Simulation summary

Within DFT (PBE), cubic PrZn2 (Fd-3m) (remark: 4f moments left out) is found to have a magnetic moment per atom of 0.00 μB/atom.
Within r2SCAN+rVV10, KSCN (Pbcm) is found to have a formation energy from the elements of -0.54 eV atom⁻¹. Measurements on it find a formation enthalpy of -200.2 kJ/mol (298 K).